Calculated properties

- Si(111) contacted by La<sub>5</sub>Si<sub>3</sub>, with Sn segregated at the interface: r2SCAN interface energy -0.17 J/m²
- ZnO(000-1) contacted by NbNi<sub>3</sub>: r2SCAN interface energy 1.62 J/m²
- H-terminated diamond(110) contacted by TiSi: r2SCAN interface energy 1.36 J/m²
- 6H-SiC(0001) contacted by ErGa<sub>2</sub>: r2SCAN interface energy 1.60 J/m²
- α-Ga<sub>2</sub>O<sub>3</sub>(0001) contacted by MgPd: r2SCAN interface energy -0.25 J/m²
- HfSn on CdTe(110): r2SCAN interface energy 0.51 J/m²
- ZnO(0001) contacted by Mg<sub>5</sub>Ga<sub>2</sub>: r2SCAN interface energy -4.16 J/m²
- ZnO(000-1) contacted by Pd<sub>2</sub>B: r2SCAN interface energy 0.93 J/m²
- 3C-SiC(001) contacted by MoSi<sub>2</sub>: r2SCAN interface energy 2.32 J/m²
- Au/Os interface: r2SCAN interface energy 1.501 J/m², work of separation 2.586 J/m²
- Si(111) contacted by Ba: r2SCAN interface energy -0.30 J/m²
- Ge(110) contacted by ScCu<sub>2</sub>Ga: r2SCAN interface energy 0.15 J/m²
- Ga<sub>2</sub>AsP(001) contacted by Ru<sub>2</sub>Si: r2SCAN interface energy 0.97 J/m²
- AlGaN<sub>2</sub>(000-1) contacted by TiIr<sub>3</sub>: r2SCAN interface energy 1.62 J/m²
- β-Ga<sub>2</sub>O<sub>3</sub>(-201) contacted by TiN: r2SCAN interface energy -1.39 J/m²
- diamond(110) contacted by TiAl: r2SCAN interface energy 2.82 J/m²
- CdTe(110) contacted by NiB: r2SCAN interface energy 0.83 J/m²
- Ge(001) contacted by ZrPt<sub>3</sub>: r2SCAN interface energy 0.63 J/m²
- NbB on Ga2AsSb(110): r2SCAN interface energy 1.44 J/m²
- InAs(001) contacted by IrO<sub>2</sub>: r2SCAN interface energy -1.24 J/m²
- Er3Si5 on Si(110), with segregated B: r2SCAN interface energy 0.56 J/m²
- PtGe on CdTe(110): r2SCAN interface energy 0.77 J/m²
- c-BN(110) contacted by Nb<sub>3</sub>Sn: r2SCAN interface energy 3.44 J/m²
- AlN(000-1) contacted by Sc<sub>5</sub>Si<sub>3</sub>: r2SCAN interface energy 1.59 J/m²